With LDA against the same mixture relaxed again, we obtain for hafnium tantalum nitride (Hf$_{5}$TaN$_{6}$) (space group C2/m) (compare: mixture) an energy in LDA above the mixture of its competing phases of 53 meV per atom.
With LDA against the same mixture relaxed again, we obtain for GaZr4N3 (space group P63/mmc) (compare: mixture) an energy in LDA above the mixture of its competing phases of 10 meV per atom.
Calculations on the Ti-Ta-Ru compound TiTaRu$_{2}$ (space group Fm-3m) (compare: mixture) with LDA against the same mixture relaxed again yield an energy in LDA above the mixture of its competing phases of 27 meV per atom.
With LDA against the same mixture relaxed again, we obtain for CaZrGe$_{2}$O$_{7}$ (space group C2) (compare: mixture) an energy in LDA above the mixture of its competing phases of 56 meV per atom.
With LDA against the same mixture relaxed again, we obtain for Zr2Ni2Si3 (space group Cmcm) (compare: mixture) an energy in LDA above the mixture of its competing phases of 45 meV per atom.